r2SCAN meta-GGA gives C(O)–Sn(Hf) in monoclinic HfO2 (charge -2, on the O site with 4 Hf at 2.14 to 2.25 Å, atom: C with 1 Sn at 2.05 Å, 3 Hf at 2.16 to 2.18 Å and 1 O at 2.62 Å, part of the defect) a net Bader charge on C in the ground state of -1.71 e. r2SCAN on r2SCAN+rVV10 geometries gives a C atom (bonded to 3 C) of intact adsorbed Pt(MeCp)Me3 on bare Mo(110) (coverage 0.89 per nm²) (remark: partly dissociated, with a bond stretched by over 18%) a net Bader charge of the carbon atom in the ground state of -0.05 e, a Bader charge on C in the core-hole state, including the charge of the hole of -1.22 e and an adsorbate's uptake of Bader electrons in response to core ionisation (overstates the charge transfer) of 0.80. r2SCAN on r2SCAN+rVV10 geometries predicts that a C atom (in a molecule with no bond to the surface; bonded to H and 2 O) of intact adsorbed HCOOH on (101)-oriented α-cristobalite SiO2 with surface concentrations of 2.4 × 10¹⁴ OSi(CH3)3/cm² and 2.4 × 10¹⁴ OH/cm² (adsorbed at an areal density of 0.61/nm²) (remark: one of several forms of this termination; at best metastable, as a reacted form is lower; less sure, as electrons probably drifted into a level that the hole pulls down) has a Bader charge on C in the core-hole state, including the charge of the hole of 0.52 e and an adsorbate's uptake of Bader electrons in response to core ionisation (overstates the charge transfer) of 0.17. r2SCAN on r2SCAN+rVV10 geometries predicts that a C atom (bonded to 2 H, C and Al, and to Al of the surface) of intact adsorbed AlEt3 on bare α-Al2O3(0001) (coverage 0.73 per nm²) (remark: at best metastable, as a reacted form is lower) has a net Bader charge of the carbon atom in the ground state of -0.80 e, a Bader charge on C in the core-hole state, including the charge of the hole of -1.41 e and an adsorbate's uptake of Bader electrons in response to core ionisation (overstates the charge transfer) of 0.14. r2SCAN on r2SCAN+rVV10 geometries predicts that a C atom (bonded to 3 H and O) of intact adsorbed MeOH on clean (110) surface of InP (adsorbed at an areal density of 0.68/nm²) has a net Bader charge of the carbon atom in the ground state of 0.43 e, a Bader charge on C in the core-hole state, including the charge of the hole of -0.60 e and an adsorbate's uptake of Bader electrons in response to core ionisation (overstates the charge transfer) of 0.19. r2SCAN on r2SCAN+rVV10 geometries gives a C atom (bonded to H and 2 C; one of 3 alike) of intact adsorbed pyridine on clean (100) surface of germanium with p(2×2) ordering of buckled dimers (adsorbed at an areal density of 0.78/nm²) a net Bader charge of the carbon atom in the ground state of 0.11 e and an initial-state ΔBE(C 1s) range across like atoms (max − min) of 0.27 eV. r2SCAN on r2SCAN+rVV10 geometries predicts that a C atom (in C4H12N, which has no bond to the surface; bonded to 2 H and 2 C; one of 2 alike) of reacted BuNH2 (turned into C4H12N (with H from the slab, with no bond to the surface)) on TiN(111), with a full layer of O in the places of the next N, and H on one O in three (coverage 1.08 per nm²) (remark: an idealized termination; other products may be lower) has a net Bader charge of the carbon atom in the ground state of 0.10 e and an initial-state ΔBE(C 1s) range across like atoms (max − min) of 0.20 eV. r2SCAN on r2SCAN+rVV10 geometries gives a C atom (in C3H10NSi; bonded to 3 H and Si, and to Ta of the surface) of reacted SiMe3(NHSiMe3) (split into C3H10NSi (on Ta) and C3H9Si (on Ta)) on bare cubic TaN(100), distorted (coverage 0.65 per nm²) (remark: the thin slab distorts; the surface is metastable, as it has a lower form; other products may be lower) a net Bader charge of the carbon atom in the ground state of -0.73 e, a Bader charge on C in the core-hole state, including the charge of the hole of -1.41 e and an adsorbate's uptake of Bader electrons in response to core ionisation (overstates the charge transfer) of 0.44. r2SCAN on r2SCAN+rVV10 geometries gives a C atom (bonded to 3 H and N; C-N 1.46 Å; one of 4 alike) of intact adsorbed HfCp(NMe2)3 on (0001) face of ruthenium with 25% of its hcp hollows filled by oxygen in a 2×2 superstructure (adsorbed at an areal density of 0.99/nm²) a net Bader charge of the carbon atom in the ground state of 0.38 e, a Bader charge on C in the core-hole state, including the charge of the hole of -0.75 e, an adsorbate's uptake of Bader electrons in response to core ionisation (overstates the charge transfer) of 0.50 and an initial-state ΔBE(C 1s) range across like atoms (max − min) of 0.27 eV. r2SCAN on r2SCAN+rVV10 geometries predicts that a C atom (bonded to 3 H, and to Si of the surface) of intact adsorbed CH3 on clean Si-Co-Si trilayer-terminated CoSi2(111) (adsorbed at an areal density of 0.91/nm²) has a net Bader charge of the carbon atom in the ground state of -0.72 e, a Bader charge on C in the core-hole state, including the charge of the hole of -1.40 e and an adsorbate's uptake of Bader electrons in response to core ionisation (overstates the charge transfer) of 0.38. r2SCAN on r2SCAN+rVV10 geometries predicts that a C atom (in C5H5; bonded to H and 2 C) of reacted MgCp2 (split into C5H5Mg (on Cu) and C5H5 (on Cu)) on pristine Cu(111) (adsorbed at an areal density of 1.14/nm²) (remark: other products may be lower) has a net Bader charge of the carbon atom in the ground state of -0.17 e, a Bader charge on C in the core-hole state, including the charge of the hole of -1.23 e and an adsorbate's uptake of Bader electrons in response to core ionisation (overstates the charge transfer) of 0.67. r2SCAN on r2SCAN+rVV10 geometries predicts that a C atom (in C4F5; bonded to 2 F and C; 3.4 Å above the adsorbate-free surface's top heavy atom) of reacted hexafluorobutadiene (split into C4F5 (on Si) and F (on Si)) on dimerized Si(100) (2×1) with a monolayer of H, one on each dimer atom (adsorbed at an areal density of 0.85/nm²) (remark: other products may be lower) has a net Bader charge of the carbon atom in the ground state of 1.04 e.